crystal	space group	system	theory	remark	result	expt.
MgMnRh2	Fm-3m	on the lattice of MgTaRh2	LDA (VWN)	-	computed band gap 0.00 eV	-
Ba<sub>2</sub>BiTaO<sub>6</sub>	C2/m	-4.5% [010] uniaxial strain	HSE06 hybrid DFT	-	lattice parameter along the a axis 10.52 angstrom; lattice constant b 5.766 angstrom; c-axis length 6.207 angstrom; calculated density 8.213 g/cm³; ⟨d<sub>NN</sub>⟩ 2.166 angstrom; minimum first-shell distance around Ta 1.978 angstrom	-
SrNiSn<sub>3</sub>	I4mm	-	SCAN+rVV10	doubtful: it includes the strain energy of another functional's geometry	formation energy -0.52 eV atom⁻¹	-
Fe2ZnSn4	R-3m	-	HISS	not the ground state	magnetic moment 0.71 Bohr magnetons per atom	-
GaBN<sub>2</sub>	P-6m2	at 1 GPa	r2SCAN+D3(BJ)	-	computed band gap 1.54 eV	-
Nb<sub>2</sub>NiBi	P2<sub>1</sub>/m	(010)-plane biaxial strain: +0.5%	r2SCAN meta-GGA	-	lattice parameter along the a axis 6.072 angstrom; lattice constant b 3.676 angstrom; c-axis length 6.873 angstrom; calculated density 10.25 g/cm³; ⟨d<sub>NN</sub>⟩ 2.605 angstrom; minimum first-shell distance around Ni 2.575 angstrom	-
ordered In<sub>0.5</sub>Al<sub>0.5</sub>Cl<sub>3</sub>	C2	+1% [100] uniaxial strain	r2SCAN+D3(BJ)	-	computed minimum vertical band gap 4.491 eV	-
Hf<sub>4</sub>Ni<sub>3</sub>Au	Pm	-	DFT (PBEsol)	-	atomic volume 16.7 Å³/atom	-
C<sub>6</sub>H<sub>12</sub>N<sub>2</sub>O<sub>4</sub>	P-1	at 2 GPa	TASK	-	computed band gap 3.71 eV	-
C<sub>8</sub>H<sub>18</sub>N<sub>2</sub>O<sub>4</sub>	C2/m	-	DFT (PBEsol)	doubtful: it includes the strain energy of another functional's geometry	formation energy -0.48 eV atom⁻¹	-
hexagonal WSi<sub>2</sub>	P6<sub>2</sub>22	+2% [0001] uniaxial strain	DFT (PBEsol)	-	median energy of optical excitations 3.124 eV; strain-induced change in total energy 5.526 meV atom⁻¹; uniaxial stress (tension positive) 6.562 GPa	-
InNbF<sub>8</sub>	Amm2	-	HSE06+D3	-	atomic volume 12.7 Å³/atom	-
HfTi<sub>2</sub>Pd<sub>4</sub>Sb<sub>4</sub>	Ama2	-	DFT (PBEsol)	-	electron effective mass 1.10 m_e	-
Li<sub>2</sub>LaYS<sub>4</sub>	I-4m2	-	HSE06 hybrid DFT	-	computed minimum vertical band gap 3.140 eV; median energy of optical excitations 6.894 eV	-
InSeBr	P6<sub>3</sub>mc	-	PBEsol+D3	doubtful: the cell is unstable against strain in DFT	bulk modulus 33 GPa	-
Hf2FeCo3	P63/mmc	-	HISS	-	magnetic moment 1.12 Bohr magnetons per atom	-
Sr2AgTl	P21/m	-	WC	doubtful: it relaxed to a cell whose proportions differ from the given one's by over 8%	formation energy -0.36 eV atom⁻¹	-
Sr2Zr2N5	P4/mmm	-	MACE-MPA-0 (machine-learned potential)	-	min. optical phonon freq. at Γ (imag. as negative) 31.05 cm⁻¹	-
ilmenite NiTiO<sub>3</sub>	R-3	-	HSE06 hybrid DFT	-	direction-averaged hole mass m<sub>h</sub> (harmonic mean) 1.346 m_e; maximum site-projected spin moment 1.720 μ_B	ordered moment = 2.25 μB (ilmenite, for Ni)
Mo<sub>3</sub>TiTe<sub>8</sub>	C2/m	-	rev-vdW-DF2	-	atomic volume 25.9 Å³/atom	-
ZrTiFe2Ir2Ga2	P-4m2	-	MACE-MPA-0 (machine-learned potential)	-	bulk modulus 176 GPa	-
LaAg<sub>5</sub>Te<sub>4</sub>	C2/m	-	r2SCAN meta-GGA	-	average distance from the Te site to its first coordination shell 2.905 angstrom	-
Nb<sub>2</sub>RuIrO<sub>8</sub>	Imm2	(001)-plane biaxial strain: +1%	TM	-	magnetic moment 0.08 Bohr magnetons per atom	-
LuNiAl<sub>2</sub>	Cmcm	at the lattice parameters of LuNiIn<sub>2</sub>	DFT (PBEsol)	doubtful: the average over energy may be far from the value at the Fermi level itself, and can even change the other way	density of states within about 0.2 eV of the Fermi energy 0.480 states/eV per atom	-
Pd<sub>2</sub>Cu<sub>3</sub>In<sub>2</sub>	C2/m	-	DFT-LDA	doubtful: it includes the strain energy of another functional's geometry	formation energy -0.22 eV atom⁻¹	-
WO2	Fm-3m	-	vdW-DF2	-	bulk modulus 260 GPa	-
C16H6Cl2N4	P21/c	at 2 GPa	RS-DDH	-	computed band gap 2.53 eV	-
CdBiAsO<sub>5</sub>	P-1	-	HSE06 hybrid DFT	-	atomic volume 14.9 Å³/atom	-
La<sub>2</sub>FeRhO<sub>6</sub>	R-3	-	SevenNet-l3i5 (machine-learned potential)	-	atomic volume 12.5 Å³/atom	-
RbGaAsH	P63mc	on the lattice of RbAlAsH	HSE06 hybrid DFT	-	⟨d<sub>NN</sub>⟩ 2.130 angstrom; average distance from the Ga site to its first coordination shell 1.641 angstrom	-
V<sub>2</sub>NbCu<sub>3</sub>	P4/mmm	at the lattice parameters of V<sub>2</sub>NbIr<sub>3</sub>	HSE06 hybrid DFT	-	computed band gap 0.00 eV	-
V<sub>7</sub>Ge	I4/mmm	-	r2SCAN meta-GGA	-	atomic volume 13.4 Å³/atom	-